amorphous InGaZnO4 (cooled at 270 K/ps), O atom (bonded to 3 In and 1 Zn at 2.05 to 2.22 Å), defect-free, quenched sample 4 by LAK on r²SCAN geometries (remark: such values missed their lab check; a learned potential made the glass) → quadrupole coupling C_Q of ¹⁷O 1.53 MHz